With r2SCAN meta-GGA, we obtain for O-site Cl (ClO) (4-fold site) in BaTiAs2O8 (P-3) (1 out of 24) a substitution energy of 2.15 eV.

Calculations on Lu substituting for Ba in cubic BaF2 (Fm-3m) (1 in 8) with r2SCAN meta-GGA yield a substitution energy of 1.75 eV.

With PET-OMat-S (machine-learned potential), we obtain for Pt-site Au (AuPt) in Tb2PtAl6Si4 (R-3m) (1 out of 4) a substitution energy of 1.53 eV.

With HSE06 hybrid DFT, we obtain for C-site Si (SiC) (site 2 of 2) in LiC2O2 (C2/m) (1 out of 20) a substitution energy of -0.10 eV.

Calculations on Br-site Se (SeBr) in a sheet of CaOBr (1 out of 8) with DFT (PBEsol) yield a substitution energy of 2.92 eV.

With PET-OMat-S (machine-learned potential), we obtain for B substituting for Al in AlN (Fm-3m) (1 in 16) a substitution energy of 3.02 eV.

With OFR2, we obtain for K-site Ba (BaK) in Rb2KNbO4 (I-42m) (1 out of 4) a substitution energy of -0.43 eV.

With PET-OMat-S+D3(BJ) (machine-learned potential), we obtain for In substituting for Ga (site 4 of 6) in Ga2PSb (P1) (1 in 12) a substitution energy of 0.39 eV.

With r2SCAN+rVV10, we obtain for Ru-site Fe (Fe_Ru) in V5RuGe2 (P-4m2) (1 out of 4) a substitution energy of 1.15 eV.

With OFR2, we obtain for Pb-site Sb (SbPb) in TiPdPb (F-43m) (1 out of 8) (remark: doubtful: it includes the strain energy of another functional's geometry) a substitution energy of -0.60 eV.

Calculations on Mo-site Cr (CrMo) in Mo2Si (I4/mcm) (1 out of 16) with HSE06 hybrid DFT yield a substitution energy of 1.62 eV.

Calculations on Mg-site Pb (PbMg) in Mg4As3 (I-43d) (1 out of 16) with r2SCAN meta-GGA yield a substitution energy of 1.45 eV.